DFT results

crystal	symmetry	case	method	remark	E_surf [J m⁻²]
AgPSe	Pnma	(100) slab, film thickness 6.1 Å	HISS+SOC	doubtful: it includes the strain energy of another functional's geometry	0.2
Y3PdZn3Si2	P-62m	(10-10) slab, film thickness 5.9 Å	PET-OMat-S (machine-learned potential)	-	1.3